At the r2SCAN + SOC level, FePt<sub>4</sub> (R-3m) shows a magnetocrystalline anisotropy energy per unit volume of -2.20 MJ/m³ and a magnetic anisotropy ΔE of -1.0 meV per magnetic atom.

According to r2SCAN + SOC, VRhSb (F-43m) has a magnetocrystalline anisotropy energy per unit volume of -0.28 MJ/m³ and a magnetic anisotropy ΔE of -0.098 meV per magnetic atom.

According to r2SCAN + SOC, Hf<sub>3</sub>Mn<sub>2</sub>Zn (P4/mmm) has a magnetocrystalline anisotropy energy per unit volume of -11.2 MJ/m³ and a magnetic anisotropy ΔE of -3.7 meV per magnetic atom.

At the r2SCAN + SOC level, VFeNiSi (F-43m) shows a magnetocrystalline anisotropy energy per unit volume of -0.33 MJ/m³ and a magnetic anisotropy ΔE of -0.047 meV per magnetic atom.

At the r2SCAN + SOC level, NbCo<sub>2</sub>Ir (Cmcm) shows a magnetocrystalline anisotropy energy per unit volume of 0.54 MJ/m³ and a magnetic anisotropy ΔE of 0.089 meV per magnetic atom.

According to r2SCAN + SOC, FeRhCu (P4/nmm) has a magnetocrystalline anisotropy energy per unit volume of -0.082 MJ/m³ and a magnetic anisotropy ΔE of -0.019 meV per magnetic atom.

At the r2SCAN + SOC level, YFeCoSi<sub>2</sub> (I-4m2) shows a magnetocrystalline anisotropy energy per unit volume of 0.052 MJ/m³ and a magnetic anisotropy ΔE of 0.012 meV per magnetic atom.

According to r2SCAN + SOC, MgMnB<sub>14</sub> (Imma) has a magnetocrystalline anisotropy energy per unit volume of 0.0006 MJ/m³ and a magnetic anisotropy ΔE of 0.0005 meV per magnetic atom.

According to r2SCAN + SOC, Y2CoRhZn (Imm2) has a magnetocrystalline anisotropy energy per unit volume of 0.099 MJ/m³ and a magnetic anisotropy ΔE of 0.059 meV per magnetic atom.

According to r2SCAN + SOC, Hf<sub>2</sub>MoFe<sub>3</sub> (R-3m) has a magnetocrystalline anisotropy energy per unit volume of -1.23 MJ/m³ and a magnetic anisotropy ΔE of -0.24 meV per magnetic atom.

According to r2SCAN + SOC, CoNi<sub>5</sub>Rh<sub>2</sub> (I4/mmm) has a magnetocrystalline anisotropy energy per unit volume of 0.82 MJ/m³, a magnetic anisotropy ΔE of 0.079 meV per magnetic atom, a magnetocrystalline anisotropy field μ₀H_A of 2.2 T, a dimensionless magnetic hardness (κ) of 1.06 and a theoretical (BH)_max of 182 kJ/m³.

At the r2SCAN + SOC level, Cu4CrS4 (I-42m) shows a magnetocrystalline anisotropy energy per unit volume of 0.060 MJ/m³ and a magnetic anisotropy ΔE of 0.057 meV per magnetic atom.

At the r2SCAN + SOC level, Cr<sub>3</sub>Al (Pm-3n) shows a magnetocrystalline anisotropy energy per unit volume of 0.42 MJ/m³ and a magnetic anisotropy ΔE of 0.051 meV per magnetic atom.

According to r2SCAN + SOC, RuZn<sub>3</sub> (I4/mmm) has a magnetocrystalline anisotropy energy per unit volume of -0.15 MJ/m³ and a magnetic anisotropy ΔE of -0.051 meV per magnetic atom.

At the r2SCAN + SOC level, MoCrGaC (P-6m2) shows a magnetocrystalline anisotropy energy per unit volume of -0.38 MJ/m³ and a magnetic anisotropy ΔE of -0.12 meV per magnetic atom.

According to r2SCAN + SOC, MgInVO<sub>4</sub> (P4<sub>1</sub>22) has a magnetocrystalline anisotropy energy per unit volume of -0.21 MJ/m³ and a magnetic anisotropy ΔE of -0.11 meV per magnetic atom.

At the r2SCAN + SOC level, Fe6Ni5Rh (Cmmm) shows a magnetocrystalline anisotropy energy per unit volume of 0.065 MJ/m³ and a magnetic anisotropy ΔE of 0.0051 meV per magnetic atom.

According to r2SCAN + SOC, Fe<sub>5</sub>Sn (P-3m1) has a magnetocrystalline anisotropy energy per unit volume of 1.37 MJ/m³, a magnetic anisotropy ΔE of 0.14 meV per magnetic atom, a magnetocrystalline anisotropy field μ₀H_A of 1.8 T, a dimensionless magnetic hardness (κ) of 0.68 and a theoretical (BH)_max of 750 kJ/m³.

According to r2SCAN + SOC, Li<sub>5</sub>VCl<sub>8</sub> (Cmmm) has a magnetocrystalline anisotropy energy per unit volume of 0.0008 MJ/m³ and a magnetic anisotropy ΔE of 0.0013 meV per magnetic atom.

According to r2SCAN + SOC, Cr<sub>2</sub>CoNi<sub>6</sub> (Fmmm) has a magnetocrystalline anisotropy energy per unit volume of 0.76 MJ/m³, a magnetic anisotropy ΔE of 0.16 meV per magnetic atom, a magnetocrystalline anisotropy field μ₀H_A of 3.8 T, a dimensionless magnetic hardness (κ) of 1.94 and a theoretical (BH)_max of 51 kJ/m³.

At the r2SCAN + SOC level, Sc<sub>3</sub>Zr<sub>3</sub>FeSb<sub>2</sub> (P-62m) shows a magnetocrystalline anisotropy energy per unit volume of -0.34 MJ/m³ and a magnetic anisotropy ΔE of -0.43 meV per magnetic atom.

At the r2SCAN + SOC level, NbMn4P2 (P42/mnm) shows a magnetocrystalline anisotropy energy per unit volume of 0.46 MJ/m³ and a magnetic anisotropy ΔE of 0.062 meV per magnetic atom.

According to r2SCAN + SOC, MnCu<sub>2</sub>Zn (Pmn2<sub>1</sub>) has a magnetocrystalline anisotropy energy per unit volume of 0.11 MJ/m³ and a magnetic anisotropy ΔE of 0.035 meV per magnetic atom.

At the r2SCAN + SOC level, Hf<sub>4</sub>VN<sub>4</sub> (I4/m) shows a magnetocrystalline anisotropy energy per unit volume of 0.81 MJ/m³ and a magnetic anisotropy ΔE of 0.56 meV per magnetic atom.